{"compound": "Cd2HgZnSe2S2", "space_group": "Pmm2", "method": "Stillinger-Weber (force field)", "aggregate shear-wave velocity VS [km s⁻¹]": 2.320, "Debye temperature from elastic constants [K]": 263.4}
{"compound": "rock-salt InAs", "space_group": "Fm-3m", "system": "+2% biaxial strain in the (001) plane", "method": "PET-OMat-S (machine-learned potential)", "lowest zone-centre optic mode frequency (negative when imaginary) [cm-1]": 56.92}
{"compound": "Hg5SeTe4", "space_group": "R3m", "method": "PET-OMat-S (machine-learned potential)", "remark": "without LO-TO splitting", "maximum zone-center phonon frequency (no LO-TO splitting) [cm-1]": 148}
{"compound": "Sc2AlGaN4", "space_group": "C2/m", "method": "HISS", "aggregate shear-wave velocity VS [km s⁻¹]": 5.426, "Debye temperature from elastic constants [K]": 835.1}